Q: What does CCSD(T)//ωB97X-D3(BJ) give for the formation of the MoSF₂⁺/F⁻ ion pair in electron collisions with free MoSF₃ molecules (remark: not checked against measurements; some of this molecule's thresholds have a large triples correction)?
A: The thermochemical threshold energy at 0 K is 10.16 eV.

Q: What does r2SCAN+rVV10//rev-vdW-DF2 give for BBB_ads → B2_ads + B_ads on aluminum-terminated RuAl(100) (remark: not checked against measurements)?
A: The reaction energy (each species adsorbed separately) is 2.01 eV.

Q: What does DFT (r2SCAN) give for an In atom (bonded to 5 O; to 6 O without the defect; 2.32 Å from the defect) at an O vacancy (charge +2; the missing O was bonded to 3 In and 1 Ga; nearest metals In at 2.2 Å, Ga at 2.3 Å, In at 2.3 Å, In at 2.8 Å and Ga at 3.1 Å) in amorphous In-Ga oxide (In:Ga = 3:1) (remark: not checked against measurements; a learned potential made the glass; without the cell's charged background, about 0.2 eV higher per unit of positive charge; with the core hole its sign may differ)?
A: The initial-state In 1s binding-energy shift (relative to its element's mean in the defect-free film) is 0.72 eV and the initial-state In 1s binding-energy shift (relative to the same atom without the defect) is 0.55 eV.

Q: What does DFT (r2SCAN) give for Al at the Σ11 (113)[1-10] symmetric tilt grain boundary of fcc Cu (1 solute atom per 0.85 nm²) (remark: not checked against measurements)?
A: The free-surface segregation energy from a substitutional site in bulk Cu (negative if bound) (solute at its most stable site on either fracture surface) is -0.08 eV.

Task: estimate the LAK + Landauer transport result for N solute at an asymmetric (10 -6 -4 1)/(8 -6 -2 -9) boundary (θ = 70°) in HCP Ru (lowest-lying configuration found, 3.97 solute atoms nm⁻²) (remark: the same calculation in r2SCAN missed its lab check on pure metals' clean boundaries; the solute changed the boundary's structure; a lower structure may exist).
Answer: specific resistance added to the clean boundary's 0.089 fΩ m², specific resistance 0.854 fΩ m², mean electron reflection probability (incident from the (10 -6 -4 1) grain) 54.7 %, mean electron reflection probability (incident from the (8 -6 -2 -9) grain) 60.2 % and Landauer conductance per area 0.6723 ×10¹⁵ S/m²

Task: estimate the PBEsol on rescaled r2SCAN geometries (VASP) result for one As atom replacing one Si atom at the (0001)-plane stacking fault SF(4,1) in SiC (space group P6₃mc) (4H polytype, Zhdanov notation read towards the Si face, charge state +1, referenced to its bulk cubic site on the lower-energy side of the polar fault) (remark: not checked against measurements; uncertain by about 0.005 eV from the potential step across the fault).
Answer: site energy (0.3 Å from the fault's middle towards the cation face, in cubic stacking) 0.088 eV, site energy (2.2 Å from the fault's middle towards the anion face, in cubic stacking) 0.022 eV and site energy (4.7 Å from the fault's middle towards the anion face, in cubic stacking) -0.004 eV

Q: What does rev-vdW-DF2 give for O-precovered Mo(110) (8.0 O per nm²) with adsorbed SiH₃SiH₂ (in-plane cell area 1.12 nm²) (remark: this method missed its lab check on clean surfaces; the layer rearranges into a higher form than its reference, and a lower one may exist; an adsorbate has partly split)?
A: The formation energy (against SiH4(g) and H2(g)) is -2.05 eV and the change in adsorption energy from the clean surface (positive if weaker) is 0.20 eV.

Task: estimate the PBEsol + non-self-consistent spin-orbit coupling on rescaled r2SCAN geometries result for a suspended 1.06 nm diameter [100]-oriented nanowire of Nb (space group Im-3m) (longitudinal transport at 300 K, 16 atoms per period) (remark: not checked against measurements; the k-mesh may miscount a channel; run without spin, though it may be magnetic).
Answer: ballistic conductance 11.7 G₀, ballistic conductance per cross-sectional area 1.05 ×10¹⁵ S/m², ratio to the bulk's ballistic conductance per area 0.533 and ratio to the bulk's conductivity (at the same constant relaxation time) 0.363

Task: estimate the r2SCAN on r2SCAN+rVV10 geometries result for a surface N atom (bonded to 2 Si, and to Si of the adsorbate; 0.2 Å below the adsorbate-free surface's top heavy atom) beside reacted SiH4 (split into SiH3 (on N and Si) and H (on Si)) on adsorbate-free β-Si₃N₄(0001) (surface coverage 0.67 nm⁻²) (remark: the surface is metastable, as it has a lower form; other products may be lower).
Answer: Bader charge of N (ground state) -2.30 e and Bader charge of N (with the core hole, counting its charge) -1.72 e

Task: estimate the scalar-relativistic r2SCAN result for an isolated pair of neutral Ne and Pd atoms (lowest electronic state found, the interaction energy over the bare nuclei's repulsion) (remark: not checked against measurements).
Answer: screening function (1.8 Å apart) 0.000423, screening function (2 Å apart) 0.000173, screening function (2.2 Å apart) 6.47e-05, screening function (2.4 Å apart) 1.76e-05 and screening function (2.6 Å apart) -3.1e-06

Q: What does transition-state theory on r2SCAN+rVV10 (no better than guessing on published processes) give for the initial uptake of bis(cyclopentadienyl)ruthenium after the inhibitor pyridine (100 Pa; a full layer wherever it stays) on pristine TiN(100) against an amorphous SiO₂ surface carrying 4.1 OH groups per nm² (gas-phase precursor at a pressure of 10 Pa) (remark: this method missed its lab check on sticking probabilities; first steps on ideal surfaces, not a film's selectivity; one patch of a glass that a learned potential made; the slab has a lower form; this approach missed its lab check on selectivity; uptake on TiN(100) may be too low)?
A: The log10 of the uptake rate on TiN(100) over that on SiO2 (150 °C) is -25.1, the log10 of the uptake rate on TiN(100) over that on SiO2 (250 °C) is -21.1 and the log10 of the uptake rate on TiN(100) over that on SiO2 (350 °C) is -18.3.

Q: What does r2SCAN+rVV10 give for a W atom (in F5W; bonded to 5 F, and to O of the surface) of reacted WF6 (split into F5W (on O) and F (on Si)) on amorphous SiO2 with 4.1 OH per nm² (coverage 0.69 per nm²) (remark: one small patch, and a learned potential made the glass; the surface is metastable, as it has a lower form; other products may be lower)?
A: The shortest bond length W-F is 1.83 Å, the longest bond length W-F is 1.88 Å, the bond length W-O (to the surface) is 1.85 Å and the height above the adsorbate-free surface's top heavy atom is 0.9 Å.

Task: estimate the PBE0-D3(BJ)//ωB97X-D3(BJ) result for the gas-phase ion-pair formation e⁻ + Ir(hfac)(cod) → Ir(hfac)⁻ + cod⁺ + e⁻ (cod: 1,5-cyclooctadiene, hfac: hexafluoroacetylacetonato) (remark: not checked against measurements; the double hybrid and the other functionals disagree).
Answer: thermochemical threshold energy at 0 K 11.79 eV

Task: estimate the ωB97X-D3(BJ) result for gaseous HfF4⁺ (doublet, cation of: hafnium tetrafluoride).
Answer: Hirshfeld charge on the Hf atom 1.38 e, least positive Hirshfeld charge on one F atom -0.19 e, most positive Hirshfeld charge on one F atom -0.01 e, Hirshfeld spin population on the Hf atom -0.02, lowest Hirshfeld spin population on one F atom 0.00 and highest Hirshfeld spin population on one F atom 0.51

Task: estimate the binary-encounter-Bethe (BEB) theory on Hartree-Fock orbitals with an ωB97M-V threshold result for gaseous GeH2(OMe) (name: dihydrido(methoxo)germanium) (remark: not checked against measurements).
Answer: total electron-impact ionization cross section at 10 eV 0.238 Å², total electron-impact ionization cross section at 12 eV 0.499 Å², total electron-impact ionization cross section at 15 eV 1.33 Å², total electron-impact ionization cross section at 20 eV 3.06 Å², total electron-impact ionization cross section at 30 eV 5.75 Å² and total electron-impact ionization cross section at 50 eV 7.89 Å²

Task: estimate the detailed balance with unit sticking on rev-vdW-DF2 result for H2O adsorbed on Al/Sc-terminated Al3Sc(111) (remark: this method missed its lab check on binding energies).
Answer: log10 of the desorption rate constant in s⁻¹ (200 °C) 7.3, log10 of the desorption rate constant in s⁻¹ (300 °C) 8.5 and log10 of the desorption rate constant in s⁻¹ (400 °C) 9.3